DFT results

CdMn3Se4 (space group P3m1) / MACE-MPA-0 (machine-learned potential) / lowest Γ-point phonon frequency excluding acoustic modes (imaginary reported as negative): 30.45 1/cm
tetragonal BaTiO3 (space group P4mm), +0.5% uniaxial strain along [001] / rigid-ion Morse (force field) (remark: doubtful) / lowest Γ-point phonon frequency excluding acoustic modes (imaginary reported as negative): 191.1 1/cm
ordered Sn₀.₅Ge₀.₅O₂ (space group Cmmm, No. 65), +1% biaxial strain in (001), no Poisson relaxation / DFT-PBEsol / lowest Γ-point phonon frequency excluding acoustic modes (imaginary reported as negative): 127.0 1/cm
YSc₄AlN₆ (space group Cm, No. 8) / PET-OMat-S (machine-learned potential) / lowest Γ-point phonon frequency excluding acoustic modes (imaginary reported as negative): -177.6 1/cm
3R-MoSe2 (space group R3m), -3% biaxial strain in the (0001) plane, other dimensions held / PBE+D3(BJ) / lowest Γ-point phonon frequency excluding acoustic modes (imaginary reported as negative): 172.2 1/cm
La2NP (space group R-3m), +1% biaxial strain in the (0001) plane / PET-OMAD-S (machine-learned potential) / lowest Γ-point phonon frequency excluding acoustic modes (imaginary reported as negative): -78.16 1/cm
wurtzite InN (space group P63mc) / DFT (LDA) / lowest Γ-point phonon frequency excluding acoustic modes (imaginary reported as negative): 84.71 1/cm
BaAl₂ (space group Fd-3m, No. 227) / DFT-PBEsol / lowest Γ-point phonon frequency excluding acoustic modes (imaginary reported as negative): 96.42 1/cm
Ta2IrAl (space group Pmmm) / PET-OMat-S (machine-learned potential) / lowest Γ-point phonon frequency excluding acoustic modes (imaginary reported as negative): 73.65 1/cm
Ba₂ZrSnO₆ (space group Fm-3m, No. 225) / DFT (LDA) / lowest Γ-point phonon frequency excluding acoustic modes (imaginary reported as negative): 64.01 1/cm / ⟨ε∞⟩: 4.619 / polarization-averaged long-wavelength refractive index: 2.149 / extraordinary minus ordinary refractive index: 0.000
fluorite-type PtSn2 (space group Fm-3m) / PET-OMat-S (machine-learned potential) / lowest Γ-point phonon frequency excluding acoustic modes (imaginary reported as negative): 113.9 1/cm
MnNi2 (space group P-3m1) / DFT (LDA) / lowest Γ-point phonon frequency excluding acoustic modes (imaginary reported as negative): 127.3 1/cm
ordered TiSi₀.₅Ge₀.₅ (space group P2/m, No. 10) / DFT-PBE / lowest Γ-point phonon frequency excluding acoustic modes (imaginary reported as negative): 81.34 1/cm
Be₂InN₂Cl (space group P-6m2, No. 187) / DFT-PBE / lowest Γ-point phonon frequency excluding acoustic modes (imaginary reported as negative): -69.59 1/cm
TaMo₄CN₄ (space group P-6m2, No. 187) / PET-OMAD-S (machine-learned potential) / lowest Γ-point phonon frequency excluding acoustic modes (imaginary reported as negative): 77.14 1/cm
V₂RuNiSi₂ (space group R3m, No. 160) / PET-OMat-S (machine-learned potential) / lowest Γ-point phonon frequency excluding acoustic modes (imaginary reported as negative): 74.07 1/cm
MoSSe (space group P-6m2, No. 187), -2.4% strain applied along the [1-100] axis / GFN1-xTB (tight binding) (remark: doubtful: it relaxed to a cell whose proportions differ from the given one's by over 8%) / lowest Γ-point phonon frequency excluding acoustic modes (imaginary reported as negative): 18.96 1/cm
hexagonal Laves phase TaCr₂, under 15 GPa pressure / SevenNet-l3i5 (machine-learned potential) / lowest Γ-point phonon frequency excluding acoustic modes (imaginary reported as negative): 82.40 1/cm
ordered Al₀.₅Ga₀.₅N (space group R3m, No. 160) / PET-OMat-S (machine-learned potential) / lowest Γ-point phonon frequency excluding acoustic modes (imaginary reported as negative): 179.1 1/cm
Y₂S₂Se (space group P-3m1, No. 164) / PBE+D3(BJ) / lowest Γ-point phonon frequency excluding acoustic modes (imaginary reported as negative): -38.49 1/cm
Ti4Cu5Ni (space group P4/mmm) / MACE-MPA-0 (machine-learned potential) / lowest Γ-point phonon frequency excluding acoustic modes (imaginary reported as negative): 73.08 1/cm
HgZnAsI (space group P3m1), on the lattice of CdZnAsI / PBE+D3(BJ) / lowest Γ-point phonon frequency excluding acoustic modes (imaginary reported as negative): 16.43 1/cm
ordered Si₀.₅Ge₀.₅ (space group P3m1, No. 156), biaxially strained by -1% in the (10-10) plane / DFT-PBEsol / lowest Γ-point phonon frequency excluding acoustic modes (imaginary reported as negative): 59.38 1/cm
HfSe2 (space group P-3m1), on the lattice of HfS2 / r²SCAN+rVV10 / lowest Γ-point phonon frequency excluding acoustic modes (imaginary reported as negative): 117.2 1/cm
CuPt-ordered Ga₀.₅Al₀.₅As (space group R3m, No. 160), +0.75% strain applied along the [0001] axis / DFT-PBEsol / lowest Γ-point phonon frequency excluding acoustic modes (imaginary reported as negative): 63.67 1/cm
ordered Mg₀.₂₅Cd₀.₅Zn₀.₂₅O (space group Pm, No. 6) / DFT-PBEsol / lowest Γ-point phonon frequency excluding acoustic modes (imaginary reported as negative): 66.75 1/cm
GaYN2 (space group P-6m2) / DFT-PBEsol / lowest Γ-point phonon frequency excluding acoustic modes (imaginary reported as negative): -283.1 1/cm
Ba₂AgSb (space group Fm-3m, No. 225), biaxially strained by -1.5% in the (001) plane / SevenNet-l3i5 (machine-learned potential) / lowest Γ-point phonon frequency excluding acoustic modes (imaginary reported as negative): 56.07 1/cm
ordered AgMnAs₀.₅Sb₀.₅ (space group P4mm, No. 99) / PET-OMat-S (machine-learned potential) / lowest Γ-point phonon frequency excluding acoustic modes (imaginary reported as negative): 49.47 1/cm
lithium aluminum disulfide (space group P3m1, No. 156) / r²SCAN+D3(BJ) / lowest Γ-point phonon frequency excluding acoustic modes (imaginary reported as negative): 90.14 1/cm
Cu2O (space group Pn-3m), +1.5% uniaxial strain along [111] / MACE-MPA-0+D3(BJ) (machine-learned potential) / lowest Γ-point phonon frequency excluding acoustic modes (imaginary reported as negative): 50.03 1/cm
KNbO3 (space group Pm-3m), +2% biaxial strain in the (001) plane / DFT-PBE / lowest Γ-point phonon frequency excluding acoustic modes (imaginary reported as negative): -321.5 1/cm